* PtSi3As2 (space group P1), Ge on As's site, site 1a at 0.44 0.69 0.31: HSE06 hybrid DFT transition level above valence band (0/-1) 0.00 eV, transition level below conduction band (0/-1) 0.76 eV
* CuGaOS (space group P21/c), point defect N_{O}: r2SCAN with HSE06 band edges transition level above valence band (0/-1) 0.13 eV, transition level below conduction band (0/-1) 1.21 eV
* c-In2O3, V_{In}–Ga_{In} pair: PBE0 transition level above valence band (0/-1) 2.59 eV, transition level above valence band (-1/-3) 2.61 eV
* Ba2Ge2Te5 (space group Pna21), As on Te's site, site 4a at 0.06 0.68 0.95: r2SCAN+rVV10 with HSE06 band edges transition level above valence band (0/-1) 0.41 eV, transition level below conduction band (0/-1) 0.94 eV
* RbGe3As3 (space group Pnma), point defect V_{Rb}: r2SCAN+rVV10 with HSE06 band edges transition level above valence band (0/-1) 0.06 eV, transition level below conduction band (0/-1) 1.16 eV
* Ba6Sc2Al4O15 (space group P2/c), point defect N_{O}, site 2e at 0 0.72 0.25: DD-RSH-CAM transition level above valence band (+3/+2) 2.13 eV, transition level below conduction band (+3/+2) 4.78 eV, transition level above valence band (0/-1) 3.51 eV, transition level below conduction band (0/-1) 3.40 eV
* Tl3BSe3 (space group P21/m), point defect N_{Se}, site 4f at 0.25 0.58 0.17: r2SCAN+rVV10 with HSE06 band edges transition level above valence band (+1/-1) 0.21 eV, transition level below conduction band (+1/-1) 1.02 eV
* ordered Ga0.25Al0.75N (space group Pm), point defect Si_{Al}, site 1b at 1.0 0.5 0.5: r2SCAN with HSE06 band edges transition level above valence band (+1/0) 4.88 eV, transition level below conduction band (+1/0) 0.05 eV